Calculated properties

DFT (PBEsol) gives the (010) surface plane of Co2Fe2Mn in Imm2, orthorhombic (film 3.5 angstroms in thickness) a net moment of 2.46 μB per atom.
DFT (PBE) predicts that a neutral silicon vacancy (site 1 of 4) in PdPt2IrSi4 in Pm, monoclinic (vs. pure elements, 32 atoms/cell) has a defect formation energy of 1.52 eV.